At the r2SCAN+rVV10//rev-vdW-DF2 level, HfSi (111) (space group Pnma) (outer planes as cut: Hf/Si/Hf/Si at depths of 0.0/0.3/0.4/1.1 Å, axes: 6.9 × 3.8 × 5.2 Å) (remark: not checked against measurements) shows an E_vac − EF of 3.64 eV.
According to LAK on r2SCAN geometries, an O atom (bonded to 1 In, 1 Ga and 2 Zn; 3.94 Å from the defect) at an O vacancy (charge 0; the missing O was bonded to 3 Ga; nearest metals Ga at 1.7 Å, Ga at 1.9 Å, Ga at 2.4 Å, Ga at 2.8 Å and Zn at 3.3 Å) in InGaZnO4 (amorphous, quench rate = 3 K/ps) (remark: such values missed their lab check; a learned potential made the glass) has a C_Q(¹⁷O) of -2.82 MHz.